Calculated properties

Compound, Symmetry, Case, Functional, Remark, Result
indium gallium zinc oxide, R3m, erbium on the zinc site (Er_Zn), r2SCAN with HSE06 band edges + a hydrogenic model with r2SCAN's band mass, the host's gap may be too narrow; this method missed its lab check; 4f levels left out, (+/0) CTL above the VBM 3.00 eV; (+/0) CTL below the CBM 0.03 eV
α-cristobalite SiO2(101) with 4.9 single silanols per nm², -, "reaction O-GaMe2* + H → O-GaMe(CH2)* + H2 (hydrogen abstraction by a radical; following O-H* + GaMe3 → O-GaMe2* + CH4; the grafted Ga is bonded to one O and one OH of the surface), 1.63 nm² cell", r2SCAN+rVV10, -, "calculated thin-slab E_g including surface states prior to reaction 5.27 eV; calculated thin-slab band gap including surface states at the transition state 2.48 eV; calculated final-state band gap E_g of the thin slab (with surface states, without any gas-phase product) 3.12 eV"